formula & case & functional & remark & change in adsorption energy relative to the clean surface (positive = weaker binding) [eV] \\
\hline
RuCl₂(CO)₃ adsorbed on Ru(0001) already carrying 10.1 O adatoms per square nanometre & surface cell area 1.59 nm² & RPBE//rev-vdW-DF2 & the same calculation in rev-vdW-DF2 missed its lab check on clean surfaces; an adsorbed state may be short-lived; it may split as it lands; the clean surface's cell may differ in width; it binds differently on the clean surface & 2.16 \\
AlH3(N(CH3)3) adsorbed on Ir(111) precovered with 3.1 acac per nm² & 1.61 nm² cell, acac: acetylacetonate & optB88-vdW//rev-vdW-DF2 & the same calculation in rev-vdW-DF2 missed its lab check on clean surfaces; a bond is so stretched that an adsorbate may be little more than its pieces; the layer rearranges into a higher form than its reference, and a lower one may exist; an adsorbed state may be short-lived; it may split as it lands; the layer has a lower arrangement that the search missed; the search may have missed a lower arrangement of the layer; the clean surface's cell may differ in width & 0.95 \\